Calculated properties

* zinc-blende ZnTe, aluminum atom occupying a zinc lattice site, in the q = +1 charge state: DFT-r2SCAN distance of the aluminum atom from its nominal lattice position 0.00 Å